Simulation summary

Calculations on BiSc4N2S (space group P-6m2) with r²SCAN yield an Im ε_inter at ħω = 3 eV of 8.5 and an Im ε_inter at ħω = 5 eV of 8.1.
Calculations on Sr4CuAg3 (space group Pmm2) with r²SCAN yield a (ρλ)_max (worst transport axis) of 28.2 ×10⁻¹⁶ Ω m².
Calculations on LaAu8Zn4 (space group I4/mmm) with r²SCAN yield a DOS(E_F) of 0.32 per eV per atom.
With r²SCAN, we obtain for NbCrB₄ (space group P6/mmm) a Nb 4d orbital occupancy per atom of 4.0, an occupied Nb 4d band center relative to the Fermi level of -4.25 eV, a Cr 3d orbital occupancy per atom of 5.0, an occupied Cr 3d band center relative to the Fermi level of -2.56 eV, a B 2p orbital occupancy per atom of 2.5 and an occupied B 2p band center relative to the Fermi level of -5.78 eV.
With r²SCAN, we obtain for RbSrH₂F (space group P4/mmm) a formation enthalpy of -1.50 eV/atom.
Calculations on YB (space group Cmcm) with r²SCAN+rVV10 yield a nearest-neighbour B–B distance of 1.70 Å and a minimum Y–B interatomic distance of 2.61 Å.
Calculations on ordered ZrTa₀.₅Nb₀.₅Ge (space group Immm) with r²SCAN yield an elastic stiffness C44 of 81.9 GPa, an elastic stiffness C55 of 82.9 GPa and an elastic stiffness C66 of 146 GPa.
With r²SCAN, we obtain for LaPd₄Sb₂ (space group P4₂/mnm) a shear modulus μ of 37.9 GPa, an elastic modulus of 103 GPa, a Poisson's coefficient ν of 0.36, a ρ_calc of 9.59 g/cm³, a bulk modulus of 119 GPa and a universal anisotropic index of 0.53.
Calculations on GeSe (space group Imm2) with r²SCAN+rVV10 yield an electron effective mass m* of 0.26 mₑ.
Calculations on HfZr₂Ru₅Si₂ (space group P4/mbm) with r²SCAN yield a bulk modulus B_0 of 218 GPa.
With r²SCAN+U, we obtain for LuWO₄ (space group I4₁/a) an electron effective mass in the ab plane of 5.7 mₑ and an effective mass of electrons along the crystallographic c axis of 7.4 mₑ.
Calculations on SrCaSnCl₆ (space group P4₂nm) with r²SCAN+rVV10 yield a mean Bader effective charge Q_B of Sr of 1.64 e, a mean Bader effective charge Q_B of Ca of 1.61 e, a mean Bader effective charge Q_B of Sn of 1.38 e and a mean Bader effective charge Q_B of Cl of -0.77 e.
With r²SCAN, we obtain for VNiRh₂ (space group R3̄m) an average Bader volume of V of 9.2 Å³, an average Bader volume of Ni of 11.9 Å³ and an average Bader volume of Rh of 15.0 Å³.
With r²SCAN, we obtain for KGaAs₂O₇ (space group P1̄) a mean Bader effective charge Q_B of K of 0.89 e, a mean Bader effective charge Q_B of Ga of 2.11 e, a mean Bader effective charge Q_B of As of 2.83 e and a mean Bader effective charge Q_B of O of -1.24 e.
Calculations on Sr2CaGe2N2 (space group P21/m) with r²SCAN yield a formation enthalpy of -0.83 eV/atom.
With r²SCAN, we obtain for RbK2YbV2O8 (space group P-3m1) a calculated energy band gap of 1.00 eV.
With r²SCAN, we obtain for LiRh₂Ge (space group Fm3̄m) a DOS(E_F) of 0.25 per eV per atom.
Calculations on BaMg₄Au (space group Pmma) with r²SCAN yield a real part of the dielectric constant at a wavelength of 633 nm of -11 and an Im(ε) at 633 nm of 16.
With r²SCAN+U, we obtain for BaFe(SeO₄)₂ (space group P1̄) a μ_0M of 0.28 T.
With r²SCAN, we obtain for MgZr₂Nb (space group P4/mmm) a volume of 21.4 Å³/atom.
Calculations on SrRuSi₃ (space group I4mm) with r²SCAN yield an orbital-resolved DOS at E_F for Sr 4d (eV⁻¹ per Sr atom) of 0.31, an orbital-resolved DOS at E_F for Ru 4d (eV⁻¹ per Ru atom) of 0.64 and an orbital-resolved DOS at E_F for Si 3p (eV⁻¹ per Si atom) of 0.26.
With HSE, we obtain for Ag₂HfF₆ (space group P6̄2m) a calculated energy band gap of 4.57 eV.
With r²SCAN, we obtain for Mg₂PtSi₂ (space group C2/m) a N(E_F) with SOC of 0.25 per eV per atom and a cohesive energy including spin-orbit coupling of 4.09 eV/atom.
With r²SCAN+rVV10 shifted to the HSE06 gap, we obtain for C₂H₈N₂S₂Zn₂ (space group Pbca) a refractive index n_a at 589 nm of 2.00, a n (E ∥ b, λ = 589 nm) of 1.93 and a real part of the refractive index for E ∥ c at 589 nm of 1.96.